Computed values

Q: What does r2SCAN give for triclinic LaMo6Se4S4 [P1]?
A: The calculated density is 6.38 g/cm3, the ΔE vs. competing phases is 6 meV/atom, the cohesive energy of the solid is 4.99 eV per atom and the DOS at E_F is 0.52 per eV per atom.

Task: estimate the HSE06 result for BaLaRhTiO6 [P21/m].
Answer: theoretical bandgap energy 2.94 eV

Task: estimate the r2SCAN result for the (021) surface plane of orthorhombic HfAsN [Cmcm].
Answer: work function φ 4.42 eV

Task: estimate the HSE06 result for Eu2Mo3O12 [C2/c].
Answer: theoretical smallest valence-to-conduction band separation at the same k-point 3.13 eV and theoretical E_g (with SOC) 3.14 eV

Q: What does HSE06 give for orthorhombic BaNH [Pnna]?
A: The theoretical bandgap energy is 2.44 eV.

Q: What does B3LYP give for hexagonal Ca3C3Se [P-6m2]?
A: The formation energy from the elements is -0.78 eV per atom.

Q: What does r2SCAN give for the (0001) surface plane of hexagonal KTa3MoSi8N16 [P-6m2]?
A: The γ_surf is 0.27 J/m².

Q: What does r2SCAN give for tetragonal Ti3CuAu2 intermetallic [P4/nmm]?
A: The calculated density is 10.41 g/cm3, the cohesive energy of the solid is 4.48 eV per atom and the DOS at E_F is 0.49 per eV per atom.